Crystal  Symmetry  Functional  Smallest direct QP gap between same-spin bands from one-shot GW on HSE06 [eV]  CBM spin splitting ΔE_CBM (G₀W₀/HSE06) [eV]  HSE06+G0W0 band gap [eV]  Energy separation between spin-up and spin-down valence band maxima from one-shot GW on HSE06 [eV]
grattarolaite (Fe3O3(PO4))  R3m  G0W0 from HSE06  4.92  0.00  4.92  0.00
cubic LaCuO3  -  G0W0 from HSE06  2.85  0.00  2.08  0.00
CaVO2  R-3m  G0W0 from HSE06  3.80  0.00  3.71  0.00
CaTi2O4-type Fe3O4  -  G0W0 from HSE06  1.51  0.00  1.33  0.00
V4O7F5  P1  G0W0 from HSE06  2.95  0.00  2.93  0.00
spinel MnRh2O4  -  G0W0 from HSE06  3.18  0.00  3.18  0.00
ZrV2O6  Cm  G0W0 from HSE06  2.98  0.00  2.94  0.00